First-principles data

Pt4RuW (space group C2/m, #12) by DFT-r2SCAN → states at the Fermi level per eV per atom of its element (W 5d) 0.86, states at the Fermi level per eV per atom of its element (Ru 4d) 1.71, states at the Fermi level per eV per atom of its element (Pt 5d) 0.53
C8H12N2O4 (space group P-1, #2) by DFT-HSE06 → calculated band gap 4.7 eV